DFT-r2SCAN predicts that tetragonal LaZnGa6 (P4/mmm) has a temperature coefficient of resistivity at room temperature of 0.35 % per K, a ρ(77 K) of 3.4 micro-ohm cm, an electrical resistivity ρ at room temperature of a 8 nm wire oriented along the most favourable of the three axes of 24 micro-ohm cm, a current-weighted MFP at room temperature of 8.6 nm, a Drude momentum relaxation time at room temperature of 7.9 fs and an electronic thermal conductivity from the Wiedemann–Franz law at room temperature of 44 W/mK.
PBEsol + spin-orbit coupling predicts that tetragonal Hf2Al (I4/mcm) has a temperature coefficient of resistivity at room temperature of 0.35 % per K, a ρ(77 K) of 10 micro-ohm cm, an electrical resistivity ρ at room temperature of a 8 nm wire oriented along the most favourable of the three axes of 44 micro-ohm cm, a current-weighted MFP at room temperature of 2.8 nm, a Drude momentum relaxation time at room temperature of 7.3 fs and an electronic thermal conductivity from the Wiedemann–Franz law at room temperature of 14 W/mK.
DFT-r2SCAN gives tetragonal ScZnAl2 (P4/mmm) a temperature coefficient of resistivity at room temperature of 0.39 % per K, a ρ(77 K) of 0.82 micro-ohm cm, an electrical resistivity ρ at room temperature of a 8 nm wire oriented along the most favourable of the three axes of 20 micro-ohm cm, a current-weighted MFP at room temperature of 20 nm, a Drude momentum relaxation time at room temperature of 21 fs and an electronic thermal conductivity from the Wiedemann–Franz law at room temperature of 97 W/mK.
PBEsol + spin-orbit coupling gives trigonal HfAl4C4 (P-3m1) a temperature coefficient of resistivity at room temperature of 0.49 % per K, a ρ(77 K) of 4.9 micro-ohm cm, an electrical resistivity ρ at room temperature of a 8 nm wire oriented along the most favourable of the three axes of 66 micro-ohm cm, a current-weighted MFP at room temperature of 9.0 nm, a Drude momentum relaxation time at room temperature of 20 fs and an electronic thermal conductivity from the Wiedemann–Franz law at room temperature of 13 W/mK.